Simulation summary

Compound & Symmetry & System & Theory & Remark & Result & experiment \\
\hline
HfN3Ti2(103) & Immm & - & r2SCAN meta-GGA & - & Ead of Cl using r²SCAN -2.537 eV & - \\
Ca2INaO6 & P21/c & - & r²SCAN+rVV10 & - & ρ_calc 4.35 g/cc; energy relative to competing phases -39 meV atom⁻¹; cohesive energy 4.47 eV per atom & - \\
Ga2Te3 & Cc & - & r2SCAN meta-GGA & - & calculated band gap 0.96 eV & Ga2Te3 (F-43m): band gap = 1.1 eV (298 K) \\
HgMn2Ti3 & P4/mmm & - & r2SCAN meta-GGA & - & shear elastic modulus 50 GPa; Young's modulus 126 GPa & - \\
MoN & P63/mmc & - & DFT (PBEsol) & - & E_form -0.59 eV per atom & MoN (phase not stated): formation enthalpy = -17 kcal/mol \\
SmMn6Sn6 & P6/mmm & (10-10) surface & RPBE & - & surface energy 0.89 J/m² & - \\
K4Zr5O12 & P-3m1 & - & DD-r²SCANH with spin-orbit coupling & - & smallest vertical gap relative to the band gap Eg, both from DD-r2SCANH 0.00 eV & - \\
IrY2(010) & Pnma & - & r2SCAN meta-GGA & on (010), C next to Y, H to Ir and Y & r²SCAN barrier height Eb for dissociative chemisorption of gaseous CH4 0.77 eV; CH4 dissociation barrier relative to the adsorbed molecule at the r2SCAN level 0.92 eV; transition-state energy ETS for dissociative adsorption of CH4 (r²SCAN) 0.77 eV; EFS(CH4 dissociation, adjacent fragments, r²SCAN) -0.55 eV & - \\
Ca2PPt8(10-11) & P-6m2 & - & r2SCAN meta-GGA & - & surface energy 1.33 J/m² & - \\
LaMg4Cu2 & P42/mnm & (310) surface & r2SCAN meta-GGA & - & WF 3.40 eV & - \\
Ga5PdTm(112) & P4/mmm & - & r2SCAN meta-GGA & on (112), with the saddle 0.28 eV below the gas & r²SCAN barrier height Eb for dissociative chemisorption of gaseous H2S 0.00 eV & - \\
Cu2HgSSiTe3 & Cm & - & QSGW with the vertex & - & bandgap Eg (QSGW + vertex) 0.94 eV; minimum direct band gap from QSGW with vertex corrections 1.03 eV & - \\
α-BW(001) & - & sites: 1 & RPA, on RPBE's structures & - & hydrogen adsorption energy in the random phase approximation -0.46 eV; E_ads^RPA(OH) -0.47 eV; RPA relative adsorption energy Ead(H) − Ead(OH) 0.01 eV & - \\
Gd2Mo3O12 & P-421m & - & r²SCAN, with HSE06's ε∞ & - & top of the phonon spectrum at Γ with the LO–TO correction applied 1003 cm⁻¹ & - \\
GaAlN2 & Pna21 & - & HSE06 with spin-orbit coupling where it matters, over all directions & - & electron effective mass 0.28 m_e & - \\
In2SSe & P3m1 & - & r²SCAN+rVV10 & - & ρ_calc 4.39 g/cc; energy relative to competing phases 158 meV atom⁻¹; cohesive energy 3.28 eV per atom & - \\
Mg2SnGeN4 & Pmn21 & interstitial F & the study of a defect (r²SCAN, against HSE06's band edges) & - & defect formation energy E_f (EF at midgap, most favorable chemical potentials) 3.52 eV; energy to form the interstitial from its elemental reservoir at a mid-gap Fermi level -1.63 eV & - \\
AuInSc & F-43m & elements: metals & r2SCAN meta-GGA & - & formation energy E_f of the most favorable swap defect between two different elements 1.36 eV & - \\
CdNa2S4Si & Pmn21 & no spin & r²SCANh & - & calculated band gap 3.22 eV & - \\
FeHoSi3 & I4mm & - & r2SCAN meta-GGA & - & incompressibility 131 GPa & - \\
Al3Hf2Mn & R-3m & - & r2SCAN meta-GGA & - & E_form -0.48 eV per atom & - \\
mu-Nb6Ni7 & - & - & r2SCAN meta-GGA & - & V/N 13.7 Å^3/atom & - \\
Co2SiZn & P4/mmm & - & r2SCAN meta-GGA & - & ρ_calc 8.05 g/cc; energy relative to competing phases -4 meV atom⁻¹; cohesive energy 4.17 eV per atom; N(EF) 0.24 per eV per atom & - \\
CuN2Zr4 & I4/mmm & neutral vacancy on the nitrogen sublattice & r2SCAN meta-GGA & - & vacancy-induced change in total magnetic moment 0.00 Bohr magnetons & - \\